DFT results

crystal, system, method, remark, Q_Bader of Ta (ground state) [e], "final-state partial charge on Ta from Bader analysis, including the charge of the core hole [e]"
uncovered (110) face of tantalum, "surface Ta atom (bonded to 14 Ta, and to N of the adsorbate; 2.2 Å below the adsorbate-free surface's top heavy atom) beside reacted NO (split into N (on Ta) and O (on Ta)), 0.81 nm⁻² coverage", r²SCAN on r²SCAN+rVV10 geometries, other products may be lower, 0.32, -0.56
"bare cubic TaN(100), distorted", "surface Ta atom (bonded to 5 N, and to Cl of the adsorbate; 0.6 Å below the adsorbate-free surface's top heavy atom) beside reacted SiCl2 (split into ClSi (on N and Ta) and Cl (on Ta)), coverage 0.65 per nm²", r²SCAN on r²SCAN+rVV10 geometries, "the thin slab distorts; the surface is metastable, as it has a lower form; includes a rearrangement of the slab; other products may be lower", 2.12, 1.61